First-principles data

| crystal | space group | system | method | mean distance to the nearest neighbour [Å] | distance between the film's outermost nuclei [Å] | shortest distance between two atoms [Å] |
|---|---|---|---|---|---|---|
| In2Bi | P6_3/mmc | (11-20)-oriented surface, film thickness 5.4 Å | GGA-PBEsol | 3.168 | 2.782 | 3.100 |